Simulation summary

Task: estimate the LDA result for Li2ZnBr2Cl2 in #35.
Answer: relative permittivity ε_r (electronic contribution, averaged over directions) 3.145 and n_avg (long-wavelength limit, mean over directions) 1.773

Q: What does r2SCAN give for MgZnHfTiN4 in #10 (biaxially strained by +1.2% in the (001) plane) (remark: doubtful)?
A: The relative permittivity ε_r (electronic contribution, averaged over directions) is 9.561 and the n_avg (long-wavelength limit, mean over directions) is 3.092.

Task: estimate the PBEsol result for Mg2CdP2 in #156 (remark: doubtful).
Answer: relative permittivity ε_r (electronic contribution, averaged over directions) 11.79, lattice thermal conductivity at room temperature, averaged over x, y and z 1.677 W m-1 K-1, κ_lat ⊥ c at room temperature 1.620 W m-1 K-1, direction-averaged lattice contribution to the thermal conductivity at room temperature with every element isotopically pure 1.686 W m-1 K-1 and n_avg (long-wavelength limit, mean over directions) 3.433

Q: What does r2SCAN give for CsInSe2 in #15?
A: The relative permittivity ε_r (electronic contribution, averaged over directions) is 4.077 and the n_avg (long-wavelength limit, mean over directions) is 2.019.

Task: estimate the PBEsol result for zinc-blende magnesium telluride.
Answer: relative permittivity ε_r (electronic contribution, averaged over directions) 5.602, n_avg (long-wavelength limit, mean over directions) 2.367 and refractive index difference n_e − n_o 0.000

Q: What does LDA give for dimagnesium silicate in #164?
A: The relative permittivity ε_r (electronic contribution, averaged over directions) is 2.831, the n_avg (long-wavelength limit, mean over directions) is 1.683 and the refractive index difference n_e − n_o is 0.023.
In the lab, Mg2SiO4 (forsterite, Pnma) shows a size of the birefringence of 0.035 (at 589 nm, gamma minus alpha). In the lab, Mg2SiO4 (olivine) shows a refractive index of 1.651 (at 589 nm, mean index).

Task: estimate the r2SCAN+D3(BJ) result for LaBiO2Se in P21/m (-3% uniaxial strain along [001]).
Answer: relative permittivity ε_r (electronic contribution, averaged over directions) 6.497 and n_avg (long-wavelength limit, mean over directions) 2.549

Task: estimate the HLE16 result for InC3O6H3 in #160.
Answer: relative permittivity ε_r (electronic contribution, averaged over directions) 2.941, n_avg (long-wavelength limit, mean over directions) 1.715 and refractive index difference n_e − n_o -0.042